{"compound": "trigonal Ag2HfCl6", "space_group": "#162", "method": "r2SCAN+rVV10", "magnetic moment per atom [μB/atom]": 0.00}
{"compound": "trigonal LiLu2CCl2", "space_group": "#164", "method": "r2SCAN meta-GGA", "magnetic moment per atom [μB/atom]": 0.00}
{"compound": "Nb3Rh17", "space_group": "R-3m", "method": "DFT (PBE)", "magnetic moment per atom [μB/atom]": 0.00}
{"compound": "monoclinic MgSnI4", "space_group": "#13", "method": "r2SCAN+rVV10", "magnetic moment per atom [μB/atom]": 0.00}